[DFT-PBEsol] Rh7Ga (space group Fm-3m), Cd substituting for Ga, 1 in 4: density of states within about 0.4 eV of the Fermi level = 1.053 states/eV per atom